DFT results

Calculations on cyclo[CCHCHCH(O)CHCH](ads) + O(ads) → cyclo[CCCHCH(O)CHCH](ads) + OH(ads) on Ru(10-15) with rev-vdW-DF2 yield a TS C···H distance (bond cleavage) of 1.47 Å, a TS H···O distance (bond formation) of 1.31 Å, a magnitude of the TS imaginary frequency with the slab atoms held fixed of 1637 cm-1, a q<sub>ads</sub>(TS), net Bader charge of -1.88 e and a ZPE difference between transition state and initial state of -0.18 eV. With rev-vdW-DF2, we obtain for *C<sub>2</sub>H<sub>4</sub> → *CH<sub>2</sub>CH + *H over Mo(321) a TS C···H distance (bond cleavage) of 1.57 Å, a magnitude of the TS imaginary frequency with the slab atoms held fixed of 1077 cm-1, a q<sub>ads</sub>(TS), net Bader charge of -1.15 e and a ZPE difference between transition state and initial state of -0.16 eV.